DFT results

[r2SCAN+rVV10] model 3 of an O vacancy near the interface of SiO₂ on polar 4H-SiC faces, 0.6 Å into the amorphous SiO2 from interface 2, the C face, (000-1), of 4H-SiC against SiO2, total charge 0, reaction: Si-C + H2 → Si-H + H-C (remark: one path at one site in one model; may include a change elsewhere in the stack; not checked against measurements): energy of the initial state relative to the neutral site alone and H2 in the gas = -0.02 eV, energy of the transition state relative to the neutral site alone and H2 in the gas = 2.73 eV, energy of the final state relative to the neutral site alone and H2 in the gas = 0.51 eV